DFT (PBE) run on C4MoSi3 [#156] finished: incompressibility = 214 GPa
rigid-ion Morse (force field) run on O6SiSnTi [#1] (remark: doubtful: it relaxed to a cell whose proportions differ from the given one's by over 8%) finished: incompressibility = 11 GPa
PET-OMAD-S (machine-learned potential) run on CGe2Si2Sn [#44] finished: incompressibility = 91 GPa
PET-MAD-S 1.6 (machine-learned potential) run on GePdPtSi [#11] finished: incompressibility = 140 GPa
PET-OMat-S (machine-learned potential) run on PdPtSTe [Pmm2] finished: incompressibility = 86 GPa
SevenNet-0 (machine-learned potential) run on FeNiPt3Y [#187] finished: incompressibility = 149 GPa
PET-OMAD-S (machine-learned potential) run on Mg2N4SiSn [#82] finished: incompressibility = 147 GPa
GFN1-xTB (tight binding) run on GeSi5Sn4 [#160] finished: incompressibility = 67 GPa
PET-MAD-S 1.6 (machine-learned potential) run on AlF9In2 [#164] finished: incompressibility = 108 GPa
GFN1-xTB (tight binding) run on C6Ge5Si [#157] finished: incompressibility = 168 GPa
DFT (PBE) run on AlCdSi2Sr [#156] finished: incompressibility = 51 GPa
rigid-ion Morse (force field) run on Ge2O6Sn [#5] finished: incompressibility = 9 GPa
DFT (PBEsol) run on zinc metastannate [#12] finished: incompressibility = 59 GPa
MACE-MPA-0 (machine-learned potential) run on PtSi2Zr [#31] finished: incompressibility = 150 GPa
DFT (PBEsol) run on palladium [#225] finished: incompressibility = 205 GPa [measured: bulk modulus = 176 GPa (cast)]
rVV10 run on MgSn3O4 [Amm2] finished: incompressibility = 34 GPa